Computed values

HSE06-D3//r2SCAN+rVV10 run on adsorption structure of NF3 on bare, non-hydroxylated β-Ga2O3(010), coverage 0.73 per nm², reacted: split into NO (with O from the surface, unbound) and 3 × F (on Ga), 3 F-N bonds opened (remark: not checked against measurements; the surface is metastable, as it has a lower form; other products may be lower) finished: reactive adsorption energy E_ads vs. gas-phase adsorbate (more negative = stronger binding) = -7.25 eV
harmonic transition-state theory on optB88-vdW//rev-vdW-DF2 run on the reaction MoF* → Mo* + F* on Mo(321) (remark: the same calculation in rev-vdW-DF2 missed its lab check on barriers) finished: log10 of the forward rate constant in s⁻¹ at 200 °C = 8.7, log10 of the forward rate constant in s⁻¹ at 300 °C = 9.4, log10 of the forward rate constant in s⁻¹ at 400 °C = 9.9, base-10 logarithm of the per-site reverse rate constant in s⁻¹ at 300 °C and unit coverages = 8.0